Computed values

We ran r²SCAN+rVV10 on CsNaHfBr6 [P-31c] and found that its hole effective mass in the ab plane is 16 m_0 and its mh* (∥ c) is 41 m_0. When Mg(HSO4)2 [P21/c] is calculated with DFT (r2SCAN), the C46 is 1.1 GPa. When C32H36N8O2Tl2 [P-1] is calculated with r²SCAN+rVV10, the shear modulus μ is 5.7 GPa, the elastic modulus (E) is 15.0 GPa, the Poisson's ratio is 0.31, the density ρ is 2.12 g/cm3, the hydrostatic bulk modulus is 12.9 GPa and the universal anisotropy index (5G_V/GR + KV/KR − 6) is 2.2. When Sc5Mg4Au [P4/mmm] is calculated with DFT (r2SCAN), the Fermi-level density of states is 0.76 per eV per atom. When Ba3Al2SnGe [Imm2] is calculated with DFT (r2SCAN), the DOS(EF) (with SOC) is 0.36 per eV per atom. When Y2PdGa7 [P4mm] is calculated with DFT (r2SCAN), the closest Ga–Ga contact distance is 2.40 Å, the minimum palladium–gallium bond distance d_min is 2.41 Å and the minimum yttrium–gallium bond distance d_min is 3.13 Å. When Co4(C2O4)(PO4)2·2H2O [P21/c] is calculated with r²SCAN+U+rVV10, the Co 3d electron count per atom (filled states) is 7.2, the centre of gravity of the occupied Co 3d states with respect to the top of the valence band is -2.42 eV, the H 1s electron count per atom (filled states) is 0.4, the centre of gravity of the occupied H 1s states with respect to the top of the valence band is -7.72 eV, the C 2p electron count per atom (filled states) is 1.8 and the centre of gravity of the occupied C 2p states with respect to the top of the valence band is -7.25 eV. When MnPd3O6 [Cmmm] is calculated with hybrid DFT (HSE06), the calculated band gap Eg is 0.94 eV. We ran r²SCAN+rVV10 on CsRbGeTe2Se [C2/m] and found that its mean Bader basin volume V_Bader of Cs is 41.6 Å3, its mean Bader basin volume V_Bader of Rb is 30.3 Å3, its mean Bader basin volume V_Bader of Ge is 18.7 Å3, its mean Bader basin volume V_Bader of Te is 55.6 Å3 and its mean Bader basin volume V_Bader of Se is 40.0 Å3. When TmWC2 [Pnma] is calculated with DFT (r2SCAN) (remark: 4f levels left out), the calculated energy gap including spin-orbit interaction is 0.00 eV. We ran DFT (r2SCAN) on Cr2PdAu6 [C2/m] and found that its logarithmic volume derivative of the magnetic moment is 0.35 and its hydrostatic bulk modulus is 144 GPa. We ran r²SCAN+rVV10 on Y6Sn2BiSe3 [C2/m] and found that its optical absorption per unit volume of a small spherical particle in water between 400 and 700 nm is 15 μm²/μm³ and its optical absorption per unit volume of a small spherical particle in water between 700 and 1350 nm is 7.2 μm²/μm³.